Calculated properties

At the r2SCAN+rVV10 level, a shorted capacitor of tetragonal (P42/nmc) Hf0.5Zr0.5O2 (100) between RuAl(110) electrodes (8 cation planes thick, ordered alloy, clamped to the polar phase's lattice, pseudocubic indices, fourfold axis in the plane along the polar phase's long axis, CsCl-type RuAl strained to fit the film, abrupt single-domain model) (remark: not checked against measurements) shows a relative energy (same capacitor with a polar film = 0) of 58 meV per formula unit and a ΔE_interfaces+field relative to the polar capacitor of -0.05 J/m^2.